Calculated properties

Within r²SCAN, Fe3IrPt4 [No. 51] is found to have a field gradient Vzz (Ir) of -4.98 ×10²¹ V/m², a field gradient's asymmetry (Ir) of 0.98, a quadrupole coupling size (Ir) of 98.2 MHz and a highest NQR line (Ir) of 56.4 MHz. Within r²SCAN, Zr2IrGe2 [No. 127] is found to have a field gradient Vzz (Ir) of -13.9 ×10²¹ V/m² and a field gradient's asymmetry (Ir) of 0.00.